First-principles data

ScMo3 [P4/nmm], partner: Ru(0001), face: (0 0 1)
functional: a learned potential, on a structure that it relaxed and DFT didn't
W_ad on Ru(0001) (MLIP energies and geometry, not DFT-relaxed): 3.57 J m⁻²